* cubic RuTi (#221), bound N–vacancy pair, with the vacancy on the Ru site,, N next to 1 Ru and 4 Ti: RPBE on rescaled r2SCAN geometries (remark: not checked against measurements) interstitial N–vacancy binding energy without zero-point correction (positive = attractive) 1.59 eV, zero-point-corrected vacancy binding energy E_bind of interstitial N (ZPE from r2SCAN, positive when binding is favorable) 1.58 eV